First-principles data

With DFT (r2SCAN), we obtain for an O atom (bonded to 3 Ga; 3.20 Å from the defect) at an O vacancy holding two H (charge +2; as one H on metal and a hydroxyl; the missing O was bonded to 3 Ga; nearest metals Ga at 1.8 Å, Ga at 1.8 Å, Ga at 2.3 Å, Ga at 2.9 Å and Ga at 3.3 Å) in amorphous Ga₂O₃ (a-Ga₂O₃) (remark: not checked against measurements; a learned potential made the glass; without the cell's charged background, about 0.2 eV higher per unit of positive charge; with the core hole its sign may differ) an initial-state O 1s core-level binding energy shift relative to the O average in the defect-free film of -0.35 eV and an initial-state contribution to the O 1s binding energy shift, referenced to the same atom with no defect present of 0.26 eV.
Calculations on an O atom (bonded to 2 Ga and 1 Zn; 2.81 Å from the defect) at interstitial H (charge -1; as H on metal; nearest metals Ga at 1.7 Å, Ga at 1.8 Å, Zn at 2.7 Å, Zn at 3.0 Å and Ga at 3.1 Å) in amorphous gallium-zinc oxide (2:1 Ga:Zn) with DFT (r2SCAN) (remark: not checked against measurements; a learned potential made the glass; usually not the lowest form at this charge; without the cell's charged background, about 0.2 eV higher per unit of positive charge; with the core hole its sign may differ) yield an initial-state O 1s core-level binding energy shift relative to the O average in the defect-free film of -0.42 eV and an initial-state contribution to the O 1s binding energy shift, referenced to the same atom with no defect present of -0.34 eV.
With DFT (r2SCAN), we obtain for an O atom (bonded to 2 In and 1 Ga; 3.03 Å from the defect) at interstitial H (charge -1; as H on metal; nearest metals Ga at 1.6 Å, In at 2.5 Å, Ga at 2.7 Å, Ga at 2.8 Å and In at 3.5 Å) in amorphous indium-gallium oxide (1:2 In:Ga) (remark: not checked against measurements; a learned potential made the glass; usually not the lowest form at this charge; includes a lasting rearrangement of the glass; without the cell's charged background, about 0.2 eV higher per unit of positive charge; with the core hole its sign may differ) an initial-state O 1s core-level binding energy shift relative to the O average in the defect-free film of -0.91 eV and an initial-state contribution to the O 1s binding energy shift, referenced to the same atom with no defect present of -0.02 eV.
With DFT (r2SCAN), we obtain for an O atom (bonded to 4 In; 3.93 Å from the defect) at an O vacancy (charge +2; the missing O was bonded to 3 In; nearest metals In at 1.9 Å, In at 2.2 Å, In at 2.5 Å, In at 3.0 Å and In at 3.2 Å) in amorphous indium-zinc oxide (2:1 In:Zn) (remark: not checked against measurements; a learned potential made the glass; without the cell's charged background, about 0.2 eV higher per unit of positive charge; with the core hole its sign may differ) an initial-state O 1s core-level binding energy shift relative to the O average in the defect-free film of 0.44 eV and an initial-state contribution to the O 1s binding energy shift, referenced to the same atom with no defect present of -0.08 eV.
Calculations on an O atom (bonded to 3 Ga; 3.56 Å from the defect) at an O vacancy (charge +2; the missing O was bonded to 3 Ga; nearest metals Ga at 1.8 Å, Ga at 1.9 Å, Ga at 2.6 Å, Ga at 3.2 Å and Ga at 3.3 Å) in amorphous gallium-zinc oxide (5:1 Ga:Zn) with DFT (r2SCAN) (remark: not checked against measurements; a learned potential made the glass; includes a lasting rearrangement of the glass; without the cell's charged background, about 0.2 eV higher per unit of positive charge; with the core hole its sign may differ) yield an initial-state O 1s core-level binding energy shift relative to the O average in the defect-free film of 0.46 eV and an initial-state contribution to the O 1s binding energy shift, referenced to the same atom with no defect present of 0.71 eV.
With DFT (r2SCAN), we obtain for an O atom (bonded to 2 In and 1 Ga; 3.95 Å from the defect) at an O vacancy (charge +2; the missing O was bonded to 1 In and 2 Ga; nearest metals Ga at 1.9 Å, In at 2.0 Å, Ga at 2.2 Å, In at 2.9 Å and Ga at 3.6 Å) in amorphous indium gallium zinc oxide with an atomic ratio of In:Ga:Zn = 2:3:1 (remark: not checked against measurements; a learned potential made the glass; includes a lasting rearrangement of the glass; without the cell's charged background, about 0.2 eV higher per unit of positive charge; with the core hole its sign may differ) an initial-state O 1s core-level binding energy shift relative to the O average in the defect-free film of -0.13 eV and an initial-state contribution to the O 1s binding energy shift, referenced to the same atom with no defect present of -0.08 eV.
Calculations on an O atom (neighbours Ga at 1.81 Å (which has 4 O), Zn at 1.89 Å (4 O), Ga at 1.90 Å (3 O); 2.96 Å from the defect) at an O vacancy (charge 0; the missing O was bonded to 1 Ga and 2 Zn; nearest metals Ga at 1.5 Å, Zn at 1.8 Å, Zn at 2.1 Å, Ga at 2.8 Å and Ga at 3.3 Å) in amorphous gallium-zinc oxide (1:1 Ga:Zn) with DFT (r2SCAN) (remark: not checked against measurements; a learned potential made the glass; with the core hole its sign may differ) yield an initial-state O 1s core-level binding energy shift relative to the O average in the defect-free film of 0.03 eV and an initial-state contribution to the O 1s binding energy shift, referenced to the same atom with no defect present of -0.36 eV.
With DFT (r2SCAN), we obtain for an O atom (bonded to 1 Ga and 2 Zn; to 1 In, 1 Ga and 2 Zn without the defect; 3.21 Å from the defect) at an O vacancy with one H 3.5 Å away (charge -1; as H on metal; the missing O was bonded to 3 In and 1 Zn; the metals nearest to the vacant site are Zn at 1.5 Å, Zn at 1.7 Å, Zn at 1.8 Å, Zn at 2.4 Å and Zn at 3.2 Å) in amorphous InGaZnO₄ (a-InGaZnO₄) (remark: not checked against measurements; a learned potential made the glass; metals trap two of the electrons, and in HSE06 such forms are almost never as stable as charge +1; includes a lasting rearrangement of the glass; without the cell's charged background, about 0.2 eV higher per unit of positive charge; with the core hole its sign may differ) an initial-state O 1s core-level binding energy shift relative to the O average in the defect-free film of 0.06 eV and an initial-state contribution to the O 1s binding energy shift, referenced to the same atom with no defect present of -0.40 eV.
With DFT (r2SCAN), we obtain for an O atom (bonded to 1 In, 2 Ga and 1 Zn; to 2 Ga and 1 Zn without the defect; 3.82 Å from the defect) at an O vacancy (charge +2; the missing O was bonded to 1 In, 2 Ga and 1 Zn; nearest metals Zn at 2.4 Å, Ga at 2.5 Å, In at 2.8 Å, Ga at 2.9 Å and Ga at 3.5 Å) in amorphous In-Ga-Zn oxide (In:Ga:Zn = 3:2:1) (remark: not checked against measurements; a learned potential made the glass; without the cell's charged background, about 0.2 eV higher per unit of positive charge; with the core hole its sign may differ) an initial-state O 1s core-level binding energy shift relative to the O average in the defect-free film of 0.47 eV and an initial-state contribution to the O 1s binding energy shift, referenced to the same atom with no defect present of 0.00 eV.
Calculations on an O atom (bonded to 2 In and 1 Zn; 3.95 Å from the defect) at an O vacancy (charge 0; the missing O was bonded to 4 In; nearest metals In at 1.8 Å, In at 2.0 Å, In at 2.4 Å, In at 2.7 Å and In at 3.9 Å) in amorphous indium gallium zinc oxide with an atomic ratio of In:Ga:Zn = 10:1:1 with DFT (r2SCAN) (remark: not checked against measurements; a learned potential made the glass; with the core hole its sign may differ) yield an initial-state O 1s core-level binding energy shift relative to the O average in the defect-free film of 0.23 eV and an initial-state contribution to the O 1s binding energy shift, referenced to the same atom with no defect present of 0.29 eV.
Calculations on an O atom (bonded to 2 Ga and 1 Zn; 2.97 Å from the defect) at an O vacancy (charge 0; the missing O was bonded to 2 Ga and 2 Zn; nearest metals Ga at 1.5 Å, Zn at 1.5 Å, Ga at 1.9 Å, Zn at 2.9 Å and Ga at 3.5 Å) in amorphous gallium-zinc oxide (1:2 Ga:Zn) with DFT (r2SCAN) (remark: not checked against measurements; a learned potential made the glass; with the core hole its sign may differ) yield an initial-state O 1s core-level binding energy shift relative to the O average in the defect-free film of -0.06 eV and an initial-state contribution to the O 1s binding energy shift, referenced to the same atom with no defect present of -0.12 eV.
With DFT (r2SCAN), we obtain for an O atom (bonded to 2 Ga and 1 Zn; 2.50 Å from the defect) at an O vacancy holding one H (charge -1; as H on metal; the missing O was bonded to 2 Ga and 1 Zn; nearest metals Ga at 1.5 Å, Ga at 1.5 Å, Zn at 2.1 Å, Zn at 3.5 Å and Zn at 3.6 Å) in amorphous indium gallium zinc oxide with an atomic ratio of In:Ga:Zn = 1:4:1 (remark: not checked against measurements; a learned potential made the glass; metals trap two of the electrons, and in HSE06 such forms are almost never as stable as charge +1; without the cell's charged background, about 0.2 eV higher per unit of positive charge; with the core hole its sign may differ) an initial-state O 1s core-level binding energy shift relative to the O average in the defect-free film of -0.29 eV and an initial-state contribution to the O 1s binding energy shift, referenced to the same atom with no defect present of -0.37 eV.
Calculations on an O atom (bonded to 4 In; 3.54 Å from the defect) at an O vacancy holding one H (charge -1; as H on metal; the missing O was bonded to 2 In and 2 Zn; nearest metals In at 1.6 Å, In at 2.0 Å, Zn at 2.1 Å, Zn at 3.2 Å and Zn at 3.5 Å) in amorphous indium gallium zinc oxide with an atomic ratio of In:Ga:Zn = 5:1:3 with DFT (r2SCAN) (remark: not checked against measurements; a learned potential made the glass; metals trap two of the electrons, and in HSE06 such forms are almost never as stable as charge +1; without the cell's charged background, about 0.2 eV higher per unit of positive charge; with the core hole its sign may differ) yield an initial-state O 1s core-level binding energy shift relative to the O average in the defect-free film of -0.29 eV and an initial-state contribution to the O 1s binding energy shift, referenced to the same atom with no defect present of -0.14 eV.
With DFT (r2SCAN), we obtain for an O atom (bonded to 4 Zn; 3.09 Å from the defect) at an O vacancy holding one H (charge +1; as H on metal; the missing O was bonded to 1 Ga and 3 Zn; nearest metals Ga at 1.7 Å, Zn at 2.0 Å, Zn at 2.3 Å, Zn at 2.4 Å and Zn at 3.4 Å) in amorphous gallium-zinc oxide (1:5 Ga:Zn) (remark: not checked against measurements; a learned potential made the glass; without the cell's charged background, about 0.2 eV higher per unit of positive charge; with the core hole its sign may differ) an initial-state O 1s core-level binding energy shift relative to the O average in the defect-free film of 0.50 eV and an initial-state contribution to the O 1s binding energy shift, referenced to the same atom with no defect present of 0.14 eV.
Calculations on an O atom (bonded to 2 In and 1 Ga; to 2 In and 2 Ga without the defect; 2.03 Å from the defect) at an O vacancy (charge 0; the missing O was bonded to 3 In and 1 Ga; nearest metals In at 2.0 Å, In at 2.1 Å, In at 2.1 Å, Ga at 2.3 Å and Ga at 4.0 Å) in amorphous indium-gallium oxide (2:1 In:Ga) with DFT (r2SCAN) (remark: not checked against measurements; a learned potential made the glass; it may ionize in a larger cell; with the core hole its sign may differ) yield an initial-state O 1s core-level binding energy shift relative to the O average in the defect-free film of 0.06 eV and an initial-state contribution to the O 1s binding energy shift, referenced to the same atom with no defect present of -0.03 eV.
Calculations on an O atom (neighbours Ga at 1.86 Å (which has 5 O), Ga at 1.89 Å (3 O), In at 2.11 Å (5 O); 2.44 Å from the defect) at an O vacancy (charge 0; the missing O was bonded to 3 Ga; nearest metals Ga at 1.4 Å, Ga at 1.6 Å, Ga at 2.8 Å, Ga at 3.2 Å and Ga at 3.4 Å) in amorphous indium-gallium oxide (1:5 In:Ga) with DFT (r2SCAN) (remark: not checked against measurements; a learned potential made the glass; with the core hole its sign may differ) yield an initial-state O 1s core-level binding energy shift relative to the O average in the defect-free film of 0.01 eV and an initial-state contribution to the O 1s binding energy shift, referenced to the same atom with no defect present of 0.51 eV.
Calculations on an O atom (bonded to 4 Zn; 2.15 Å from the defect) at an O vacancy (charge +2; the missing O was bonded to 1 Ga and 3 Zn; nearest metals Zn at 2.0 Å, Zn at 2.0 Å, Ga at 2.2 Å, Zn at 2.8 Å and Ga at 3.0 Å) in amorphous indium gallium zinc oxide with an atomic ratio of In:Ga:Zn = 1:3:6 with DFT (r2SCAN) (remark: not checked against measurements; a learned potential made the glass; includes a lasting rearrangement of the glass; without the cell's charged background, about 0.2 eV higher per unit of positive charge; with the core hole its sign may differ) yield an initial-state O 1s core-level binding energy shift relative to the O average in the defect-free film of 0.55 eV and an initial-state contribution to the O 1s binding energy shift, referenced to the same atom with no defect present of 0.64 eV.
With DFT (r2SCAN), we obtain for an O atom (bonded to 1 In and 3 Zn; 3.01 Å from the defect) at interstitial H (charge +1; as a hydroxyl; nearest metals Zn at 2.2 Å, Zn at 2.4 Å, Zn at 2.6 Å, Zn at 2.7 Å and In at 2.8 Å) in amorphous In-Zn oxide (In:Zn = 1:5) (remark: not checked against measurements; a learned potential made the glass; without the cell's charged background, about 0.2 eV higher per unit of positive charge; with the core hole its sign may differ) an initial-state O 1s core-level binding energy shift relative to the O average in the defect-free film of -0.08 eV and an initial-state contribution to the O 1s binding energy shift, referenced to the same atom with no defect present of 0.00 eV.
Calculations on an O atom (neighbours In at 2.08 Å (which has 5 O), In at 2.14 Å (6 O), In at 2.21 Å (6 O), In at 2.30 Å (6 O)) in amorphous indium-zinc oxide (5:1 In:Zn) (undefected host, quenched structure no. 5) with DFT (r2SCAN) (remark: not checked against measurements; a learned potential made the glass) yield an initial-state O 1s core-level binding energy shift relative to the O average in the defect-free film of 0.18 eV.
With DFT (r2SCAN), we obtain for an O atom (bonded to 2 In and 2 Zn; 3.37 Å from the defect) at interstitial H (charge +1; as a hydroxyl; nearest metals In at 2.5 Å, In at 2.5 Å, In at 2.6 Å, In at 2.7 Å and In at 3.5 Å) in amorphous indium-zinc oxide (1:2 In:Zn) (remark: not checked against measurements; a learned potential made the glass; includes a lasting rearrangement of the glass; without the cell's charged background, about 0.2 eV higher per unit of positive charge; with the core hole its sign may differ) an initial-state O 1s core-level binding energy shift relative to the O average in the defect-free film of 0.16 eV and an initial-state contribution to the O 1s binding energy shift, referenced to the same atom with no defect present of 0.30 eV.
With DFT (r2SCAN), we obtain for an O atom (bonded to 2 In and 2 Ga; 3.31 Å from the defect) at interstitial H (charge -1; as a hydroxyl; nearest metals In at 2.4 Å, Ga at 2.4 Å, Ga at 2.5 Å, Ga at 2.8 Å and Ga at 3.1 Å) in amorphous In-Ga oxide (In:Ga = 1:1) (remark: not checked against measurements; a learned potential made the glass; it may ionize in a larger cell; metals trap two of the electrons, and in HSE06 such forms are almost never as stable as charge +1; without the cell's charged background, about 0.2 eV higher per unit of positive charge; with the core hole its sign may differ) an initial-state O 1s core-level binding energy shift relative to the O average in the defect-free film of -0.14 eV and an initial-state contribution to the O 1s binding energy shift, referenced to the same atom with no defect present of -0.33 eV.
With DFT (r2SCAN), we obtain for an O atom (bonded to 2 In and 2 Zn; 3.10 Å from the defect) at an O vacancy holding two H (charge +2; as one H on metal and a hydroxyl; the missing O was bonded to 2 In and 2 Zn; nearest metals Zn at 1.9 Å, In at 2.2 Å, In at 2.5 Å, Zn at 2.6 Å and Ga at 3.3 Å) in amorphous In-Ga-Zn oxide (In:Ga:Zn = 1:1:2) (remark: not checked against measurements; a learned potential made the glass; without the cell's charged background, about 0.2 eV higher per unit of positive charge; with the core hole its sign may differ) an initial-state O 1s core-level binding energy shift relative to the O average in the defect-free film of 0.01 eV and an initial-state contribution to the O 1s binding energy shift, referenced to the same atom with no defect present of 0.05 eV.
With DFT (r2SCAN), we obtain for an O atom (bonded to 1 In and 3 Zn; 3.01 Å from the defect) at an O vacancy (charge +2; the missing O was bonded to 2 In and 1 Zn; nearest metals In at 2.4 Å, In at 2.4 Å, Zn at 2.7 Å, Zn at 3.0 Å and Zn at 3.4 Å) in amorphous indium-zinc oxide (1:3 In:Zn) (remark: not checked against measurements; a learned potential made the glass; without the cell's charged background, about 0.2 eV higher per unit of positive charge; with the core hole its sign may differ) an initial-state O 1s core-level binding energy shift relative to the O average in the defect-free film of 0.20 eV and an initial-state contribution to the O 1s binding energy shift, referenced to the same atom with no defect present of -0.01 eV.